Calculated properties

compound	symmetry	system	theory	remark	result
reaction of Al(CH₃)₂Cl with HCl to form Al(CH₃)Cl₂ and CH₄ in the gas phase	-	-	transition-state theory with Eckart tunneling on ωB97M-V//ωB97X-D3(BJ)	this method missed its lab check on rates	log10(k∞/cm³ molecule⁻¹ s⁻¹) at 100 °C -14.7; log10(k∞/cm³ molecule⁻¹ s⁻¹) at 200 °C -14.4; log10(k∞/cm³ molecule⁻¹ s⁻¹) at 300 °C -14.1; log10(k∞/cm³ molecule⁻¹ s⁻¹) at 400 °C -13.9
gas-phase dissociative ionization e⁻ + Co(EtCp)H → Co(EtCp)⁺ + H + 2 e⁻	-	-	B2GP-PLYP-D3(BJ)//ωB97X-D3(BJ)	not checked against measurements	thermodynamic threshold (T = 0 K) 9.51 eV
amorphous Si3N4 with 4.3 NH2 and 4.3 NH per nm²	-	reaction [C5H9O2]* + MoO2Cl2 → Cl* + [C5H9O2]MoO2Cl at a full inhibitor layer of pivalic acid (bound by tBuCOOH + NH2* → C5H9O2* + NH3; 3.4 per nm²), less one molecule per cell,, 1.16 nm² cell, gas at 10 Pa	transition-state theory on r2SCAN+rVV10	not checked against measurements; from a constrained structure, not a true saddle; its edge-sharing tetrahedra may be unusually reactive; one patch of a glass that a learned potential made; the slab has a lower form; with estimated vibrations	log10 of the net rate per site in s⁻¹ at 250 °C, for this reaction in the absence of competing ones -6.1; log10 of the net rate per site in s⁻¹ at 400 °C, for this reaction in the absence of competing ones -5.2; log10 of the net rate per site in s⁻¹ at 550 °C, for this reaction in the absence of competing ones -4.5
single iron atom on the (110) face of molybdenum	-	-	RPBE	the same calculation in r2SCAN+rVV10 missed its lab check on metal adatoms	Ead, free-atom reference (negative for exothermic adsorption) -3.754 eV
an isolated pair of neutral Sc and Cs atoms	-	lowest electronic state found, classical scattering by the repulsive part of the potential, by centre-of-mass energy	scalar-relativistic ωB97M-V	not checked against measurements	σMT(E = 100 eV) 5.11 Å²; σMT(E = 300 eV) 3.01 Å²; σMT(E = 1000 eV) 1.49 Å²; σMT(E = 3000 eV) 0.753 Å²
AlNi	Pm3̄m, no. 221	step along [010] on the Al-terminated (100) surface, unreconstructed, monatomic height	DFT-PBEsol	the same calculation in r2SCAN+rVV10 missed its lab check; not converged with the slab's thickness or the k-mesh	isolated-step energy per unit length (extrapolated from terrace widths of 5.7 to 14.3 Å) 4.0 meV/Å
Ge (Fd-3m) with Al on 3.12% of the Ge sites (1.4×10²¹ cm⁻³)	-	periodic array of neutral dopants, at the undoped r2SCAN lattice, no spin-orbit coupling, conduction band edge taken at L	TASK on r2SCAN geometries	not checked against measurements	E_VBM − EF of the pure host at equal hole concentration with a homogeneous compensating background charge 0.540 eV
2H-MoSe₂:P (P63/mmc, 6.25% Se-site substitution, [P] = 2.0×10²¹ cm⁻³)	-	layered bulk, neutral dopants in a periodic supercell, undoped r2SCAN+rVV10 lattice parameters, without SOC	r2SCAN on r2SCAN+rVV10 geometries	not checked against measurements; its carriers are neither clearly free nor bound	change in CBM energy due to doping, with the host atom cores as reference 0.069 eV; Bloch character retained by the conduction band edge 94 %; P contribution to the conduction band minimum 0.6 %
gas-phase dissociative ionization e⁻ + Ir(thd)(CO)2 → Ir(thd)(CO)⁺ + CO + 2 e⁻	-	thd: 2,2,6,6-tetramethyl-3,5-heptanedionato	PBE0-D3(BJ)//ωB97X-D3(BJ)	not checked against measurements; includes a large, rough spin-orbit shift	thermodynamic threshold (T = 0 K) 10.36 eV
Si(100)-p(2×2) (clean, buckled dimers)	-	intact adsorbed aniline, adsorbate coverage of 0.85 per nm²	r2SCAN on r2SCAN+rVV10 geometries	-	change in vacuum level on adsorption (after minus before) -1.15 eV
polar orthorhombic (Pca21) HfO2 with Ce on 6.25% of the cation sites	-	(111) film at +3% biaxial strain, one quasi-random Hf30Ce2O64 cell, single domain, axis 1 the long one and 3 along the polarization as counted from fluorite	DFT-r2SCAN	not checked against measurements	e31 -5.47 C m⁻²; e32 -3.00 C m⁻²; e15 -0.84 C m⁻²; e24 0.58 C m⁻²
CoSi	P2₁3, no. 198	random distribution of interstitial hydrogen, 3.1 defects per 100 lattice sites	DFT-PBEsol	-	typical nearest-neighbour H–H separation 3.66 Å; typical distance d(H–Co) to the closest Co atom 1.65 Å; typical distance d(H–Si) to the closest Si atom 2.07 Å; typical nearest-neighbour Co–Co separation 2.70 Å; typical distance d(Co–Si) to the closest Si atom 2.30 Å; typical nearest-neighbour Si–Si separation 2.69 Å